First-principles data

formula & symmetry & case & functional & result \\
\hline
ordered CdS$_{0.8}$Se$_{0.2}$ & R3m, #160 & at 2 GPa & vdW-DF-C09 & directionally averaged hole effective mass (harmonic mean) 0.330 mₑ \\
Al$_3$P$_2$As & P3m1, #156 & - & PBE & directionally averaged hole effective mass (harmonic mean) 0.308 mₑ; G$_H$ 44.34 GPa; E$_{Hill}$ 111.7 GPa; c$_{11}$ 144.7 GPa; c$_{12}$ 48.11 GPa \\